Calculated properties

| formula | case | method | remark | Bader effective charge of nitrogen in the ground state [e] | q_Bader(N) with the core hole (hole charge included) [e] | spread of the N 1s initial-state shifts across like atoms (highest minus lowest) [eV] |
|---|---|---|---|---|---|---|
| clean β-Si₃N₄(0001) surface | surface N atom (bonded to 3 Si, and to Hf of the adsorbate; 1.7 Å below the adsorbate-free surface's top heavy atom; one of 6 alike) beside the adsorbed product of the step HfCl3* → HfCl2* + Cl* (earlier: HfCl4 dissociates at its bond to Cl), coverage 0.67 per nm² | r2SCAN on r2SCAN+rVV10 geometries | the surface is metastable, as it has a lower form; the product may have lower forms | -2.27 | -1.73 | 0.28 |